Computed values

| crystal | system | functional | remark | solution enthalpy referenced to the pure solute element [eV] |
|---|---|---|---|---|
| D019 Mn3Ga | Sn as a dilute alloying solute | r2SCAN meta-GGA | it replaces Ga; with a chemical potential of -0.61 eV for the replaced atom | 0.02 |